Calculated properties

compound, symmetry, system, method, remark, result
"initially bare Ge(100), with buckled dimers (p(2×2)), then modified (added HF: 1.6 per nm²)", -, "recoil ejection of F from the surface, kick along the outward normal to the F atom, which has 1 F-Ge bond to the surface and is outermost, 1.28 nm² cell at 0 K", DFT-r2SCAN, -, initial length of the F–Ge bond to the surface 1.78 angstrom; net Bader charge of the kicked fluorine atom prior to recoil -0.68 e
a single Co adatom on one layer of pseudomorphic Cu on Ru(0001), -, -, DFT-PBEsol, "not checked against measurements; the adatom is metastable, as it's lower once it enters or rearranges the surface; functionals disagree on its spin; the added element's arrangement is assumed", "adatom migration barrier for hopping in the most favourable direction 0.282 eV; adatom–surface atom exchange barrier, Eex 0.109 eV"
wurtzite AlN, P63mc, "O on N's site next to O on N's site, charge +1, spin 1/2, about Cs symmetry, nucleus: O with 4 Al at 1.87 to 2.00 Å, part of the defect, 2.0 Å from the atom with the most spin, mean of 2 alike", DFT-HSE06, this charge is never the stable one, isotropic ¹⁷O hyperfine constant A_iso -180 MHz; anisotropic ¹⁷O hyperfine coupling constant b (A∥ = a + 2b) -9.43 MHz; ¹⁷O quadrupole coupling constant -0.64 MHz; nuclear quadrupole coupling asymmetry η 0.56; N↑ − N↓ in the atom's Voronoi cell 0.095 electrons; l = 0 projected spin population in the atom's PAW sphere 0.018 electrons
C on O's site near the interface of amorphous HfO2 on amorphous InGaZnO4, -, 1.0 Å into the amorphous InGaZnO4 from interface 2, DFT-HSE06, one site in one model; shallow levels aren't counted; includes a wider rearrangement of the stack, Fermi-level-independent charge state in the band gap of amorphous InGaZnO4 6 e
β-Ga2O3, C2/m, "Li on Ga's site next to Sn on Ga's site, in its lowest form at each charge", DFT-HSE06, not checked against measurements, "lowest principal value of the elastic dipole tensor for q = -1, EF = E_VBM (positive = expansive) 9.0 eV; middle eigenvalue of the elastic dipole tensor, charge state -1, EF at the valence band maximum (positive for lattice expansion) 9.4 eV; maximum principal elastic dipole, charge -1, EF − E_VBM = 0 (positive for expansion) 10.8 eV"
a-InZnO (In:Zn = 1:5), -, "In atom (neighbours O at 2.12, 2.12, 2.21, 2.22, 2.30 and 2.33 Å; nearest metal Zn at 2.97 Å; 4.78 Å from the defect) at an O vacancy with one H 2.1 Å away (charge 0; as H on metal; the missing O was bonded to 4 Zn; the metals nearest to the vacant site are Zn at 1.9 Å, Zn at 2.0 Å, Zn at 2.1 Å, Zn at 2.4 Å and Zn at 2.7 Å)", LAK on r2SCAN geometries, a learned potential made the glass; it may ionize in a larger cell; this form is never the stable one in HSE06, site-projected s spin magnetisation (PAW sphere) 0.004 electrons; p contribution to the atom's net spin in its projector augmented-wave (PAW) sphere 0.000 electrons; d-orbital spin population in the atom's PAW sphere 0.000 electrons
Si-F cleavage by OH⁻(aq) in Si(OH)3-F, -, "no further explicit waters, etchant at 1 mol/L, associative path", LC-ωPBE-D3(BJ)/SMD//B3LYP-D4, "this method missed its lab check; with so few waters the separated reactants lie too high, so the etchant seems too reactive", "Gibbs free energy of the reactant complex relative to the separated reactants at 25 °C -65.7 kJ mol⁻¹; Gibbs energy of activation for TS1 measured from the separated reactants (Si-O formation and H transfer, 25 °C) -5.6 kJ mol⁻¹; Gibbs free energy change for forming the intermediate adduct from the separated reactants at 25 °C -71.4 kJ mol⁻¹; G_rel(TS2) at 25 °C (Si–F bond rupture, isolated reactants = 0) -48.7 kJ mol⁻¹; relative Gibbs energy of the post-reaction complex (25 °C, separated reactants as zero) -69.1 kJ mol⁻¹"
a-InGaO (In:Ga = 3:1), -, "O atom (bonded to 3 In and 1 Ga; 3.17 Å from the defect) at an O vacancy (charge +2; the missing O was bonded to 3 In; nearest metals In at 2.5 Å, In at 2.6 Å, In at 2.9 Å, Ga at 3.1 Å and In at 3.2 Å)", LAK on r2SCAN geometries, such values missed their lab check; a learned potential made the glass; includes a lasting rearrangement of the glass, nuclear quadrupole coupling constant C_Q of ¹⁷O 2.22 MHz